First-principles data

1. H₂(ad) + I(ad) → HI(ad) + H(ad) on tetragonal MoSi₂(110) with Mo/Si termination: optB88-vdW//rev-vdW-DF2 (remark: the same calculation in rev-vdW-DF2 missed its lab check) energy barrier measured from the isolated adsorbed reactants 1.35 eV
2. reaction Rh(C2H4)2(Cp)* + O* → Rh(C2H4)2* + cyclo[CH(O)CHCHCHCH]* on Rh(111) precovered with 10.2 O per nm², simulation cell of 1.57 nm² in the surface plane: rev-vdW-DF2 (remark: this method missed its lab check on clean surfaces' barriers; includes a transfer of charge that depends on the cell, and is probably overstated; only an estimate, as no saddle converged) energy barrier measured from the isolated adsorbed reactants 1.58 eV
3. reaction Zr(CH3CH(CH2)CH3)F3* + H* → ZrF3* + CH3CH(CH3)CH3* on Al-terminated D023-ZrAl3(110): rev-vdW-DF2 (remark: this method missed its lab check) energy barrier measured from the isolated adsorbed reactants 1.35 eV
4. the reaction Cu(hfac)(cod)* + O* → Cu(cyclo[CH2CH2CHCHCH2CHCHCH])(hfac)* + OH* on Cu(111), cod: 1,5-cyclooctadiene, hfac: hexafluoroacetylacetonate: RPBE//rev-vdW-DF2 (remark: a lower minimum lies just before the saddle) energy barrier measured from the isolated adsorbed reactants 1.26 eV